Computed values

- Ti3Cu3O (1 1 1) surface (space group Fd-3m): r2SCAN surface energy 1.9 J m⁻²
- LiVF4 (space group P2_1/c): HSE06 calculated bandgap 3.6 eV
- NaInO2 (10-14) surface (space group R-3m): r²SCAN+rVV10 ionization potential 5.3 eV
- ZnBeTe2 (space group P-4m2), gap: HSE06, wavelength: 589, thickness: 500: an independent-particle absorption spectrum with spin-orbit coupling (r²SCAN, with HSE06's shift) calculated SOC-included offset of the absorption edge above Eg 0.66 eV, refractive index n at 589 nm (with SOC) 2.89, double refraction at a wavelength of 589 nm with spin-orbit effects included 0.017
- Cu3GeSe4 (space group I-42m): r²SCAN+rVV10 magnetic moment per atom 0.0 Bohr magnetons per atom
- CuCdVO4 (space group Cmcm): phonons at Γ and the response to a field (r²SCAN+U) static dielectric constant used in AMSET 12.0, effective POP energy 36 meV
- GaSn2Bi (space group R3m), (11-26) surface: r²SCAN+rVV10 surface energy 0.6 J m⁻²
- Li2InAlTe4 (space group I-4): strained cells' levels (r²SCAN, without spin-orbit coupling) valence-band deformation potential 1.0 eV